DFT results

Crystal; Symmetry; Case; Method; Remark; Result
ordered Sr₀.₅Ca₀.₅HfN₂; P4mm; -; DFT (PBEsol); without LO-TO splitting; highest zone-center phonon frequency 743 cm⁻¹
ordered MgS₀.₂Se₀.₈; I4/mmm; biaxially strained by +1.5% in the (001) plane, cell otherwise fixed; BEEF-vdW; -; "energy relative to the unstrained cell 4.058 meV/atom; mean in-plane stress, positive in tension 2.051 GPa"